Zr3CoPtNiAl3 [P-6] by HSEsol+SOC → D(E) averaged from about 0.2 eV below to about 0.2 eV above E_F 0.321 states/eV per atom
LaCuIn₃ [Fmm2] by hybrid DFT (HSE06) → volume 24 Å^3/atom
Ru2CuAl [P4/mmm] by DFT (PBEsol) → stiffness matrix element C33 302.0 GPa, stiffness matrix element C44 174.5 GPa, Drude plasma energy ħω_p averaged over directions 5.923 eV, basal-plane Drude plasma energy ħω_p 5.838 eV, bare c-axis plasma frequency ω_p,c 6.088 eV, product of resistivity and electron mean free path, averaged over directions 6.950 10⁻¹⁶ Ω m²
AuCd2GaTe4 [I-42m] by DFT (r2SCAN) → lowest optical phonon frequency at Γ (imaginary shown as negative) 22.73 cm-1
LaSc2Zn [P4mm] by hybrid DFT (HSE06) → volume 26 Å^3/atom
In₂Ga₂N₃Sb [R3m], P = 8 GPa by DFT-LDA → D(E) averaged from about 0.2 eV below to about 0.2 eV above E_F 0.185 states/eV per atom
BaLaPd₂P₂ [P-3m1], P = 6 GPa by PET-MAD-S 1.6 (machine-learned potential) (remark: without LO-TO splitting) → maximum zone-center phonon frequency (no LO-TO splitting) 270 cm-1
TiNb₃C₂P₂ [P3m1] by optPBE-vdW → volume 14 Å^3/atom
Rb2K2CdSb2 [R-3m] by PET-OMat-S (machine-learned potential) → Voigt–Reuss–Hill shear modulus 6.31 GPa, VRH-averaged elastic modulus E 15.83 GPa, stiffness matrix element C11 20.68 GPa, stiffness matrix element C12 6.66 GPa, stiffness matrix element C13 4.05 GPa, stiffness matrix element C33 26.16 GPa
ZnHf4InC2 [P-6m2], on the lattice of MgHf4InC2 by HISS → computed E_gap 0.0 eV
ZrSe₂ [Cmc2₁] by DD-RSH-CAM → computed E_gap 1.1 eV [experiment: ZrSe2 (C6 (CdI2 type), P-3m1): optical gap = 1.2 eV (298 K)]
PNbO4 [I41/a] by vdW-DF3-opt1 → D(E) averaged from about 0.4 eV below to about 0.4 eV above E_F 0.481 states/eV per atom